Task: estimate the vdW-DF-cx result for PtHgS2 in P3m1 (remark: doubtful: it relaxed to a cell whose proportions differ from the given one's by over 8%).
Answer: CBM effective mass 0.29 m₀

Task: estimate the WC result for Hg3MgS4 in I-42m, tetragonal (remark: doubtful: the gap is so narrow that the bands may be inverted).
Answer: CBM effective mass 0.05 m₀

Task: estimate the DFT-PBEsol result for Na3LuF6 in R3.
Answer: CBM effective mass 0.57 m₀

Task: estimate the MS1 result for YAlO3 in R32.
Answer: CBM effective mass 0.52 m₀

Q: What does vdW-DF3-opt2 give for BiYCd2O6 in R3, rhombohedral?
A: The CBM effective mass is 0.25 m₀.

Q: What does DFT-r2SCAN give for In2Sc2LaN5 in Imm2, orthorhombic?
A: The CBM effective mass is 0.78 m₀.

Q: What does AM05 give for Ba2Sr2Bi2O in I4/mmm?
A: The CBM effective mass is 0.17 m₀.

Q: What does DFT-HSE06 give for Si3Ge7 in R3m, rhombohedral?
A: The CBM effective mass is 0.26 m₀.

Q: What does DFT-PBEsol give for K5H4I in Immm (remark: doubtful)?
A: The CBM effective mass is 0.69 m₀.

Task: estimate the mBJ result for Ca6Pb2NF in Fm-3m.
Answer: CBM effective mass 0.11 m₀

Q: What does HLE17 give for BaCa5HfO8 in Immm?
A: The CBM effective mass is 0.86 m₀.

Q: What does MVS give for BiCaO2Cl in Cmcm, orthorhombic?
A: The CBM effective mass is 0.73 m₀.

Task: estimate the DFT (LDA) result for LuLaSi2O7 in C2, monoclinic.
Answer: CBM effective mass 0.54 m₀

Task: estimate the r²SCAN+rVV10 result for ZnLiNO4 in I-4, tetragonal.
Answer: CBM effective mass 0.56 m₀

Q: What does DFT-r2SCAN give for SnCdRb2Cl6 in R-3, rhombohedral?
A: The CBM effective mass is 0.39 m₀.

Task: estimate the PBEsol+D3(BJ) result for In4TeSeS2 in Cm.
Answer: CBM effective mass 0.09 m₀

Q: What does DFT-r2SCAN give for SrMg5Sb4 in P-3m1?
A: The CBM effective mass is 0.34 m₀.

Task: estimate the MS2 result for TiCu2F6 in P-31m, trigonal (remark: doubtful).
Answer: CBM effective mass 3.44 m₀

Q: What does HISS+SOC give for GaIn2AlO4F4 in Cm, monoclinic?
A: The CBM effective mass is 0.39 m₀.

Task: estimate the DFT-PBEsol result for Mg2CdHgTe4 in I-4.
Answer: CBM effective mass 0.11 m₀

Q: What does PBEsol+SOC give for HIrS2 in P3m1, trigonal?
A: The CBM effective mass is 0.48 m₀.

Q: What does DFT (LDA) give for SnCsFBr2 in P21/m, monoclinic?
A: The CBM effective mass is 0.46 m₀.

Q: What does M11-L give for Ga2BP3 in Imm2, orthorhombic?
A: The CBM effective mass is 0.34 m₀.

Task: estimate the DFT-PBEsol result for Al3As2Sb in P3m1 (remark: doubtful).
Answer: CBM effective mass 0.10 m₀